First-principles data

LDA (CP2K, on a learned potential's structure, grid ry: 600, mesh ang: 28, transmission mesh ang: 130) predicts that a (10-11) GB in Ru with C inserted in interstice 1 has a GB resistance-area product (RA) of 0.637 fΩ m².
r²SCAN (CP2K, on a learned potential's structure, mesh ang: 28, transmission mesh ang: 130) predicts that the Cu Σ19(331) GB with S_i at site 3 has a GB resistance-area product (RA) of 1.238 fΩ m².
LDA (CP2K, unrelaxed, basis: double-ζ polarised, grid ry: 600, mesh ang: 30, reach ang: 12, transmission mesh ang: 130) gives a Σ3(111) grain boundary in Mo a GB resistance-area product (RA) of 0.809 fΩ m².
r²SCAN (our DFT code, on a learned potential's structure) predicts that a Σ11(113) grain boundary in Cu with a vacancy at its most open atomic site has a GB resistance-area product (RA) of 0.062 fΩ m².
LDA (CP2K, unrelaxed, basis: double-ζ polarised, grid ry: 600, mesh ang: 28, reach ang: 12, transmission mesh ang: 130) predicts that a (10-14) ruthenium grain boundary in its second structural form has a GB resistance-area product (RA) of 0.51 fΩ m².
r²SCAN (CP2K, on a learned potential's structure, mesh ang: 28, transmission mesh ang: 130) gives a Σ5(100) twist grain boundary in Cu with C at interstitial site 2 a GB resistance-area product (RA) of 0.564 fΩ m².
r²SCAN (CP2K, on a learned potential's structure, mesh ang: 28, transmission mesh ang: 130) predicts that the (10-11) ruthenium grain boundary containing a substitutional oxygen impurity at its spacious site has a GB resistance-area product (RA) of 1.039 fΩ m².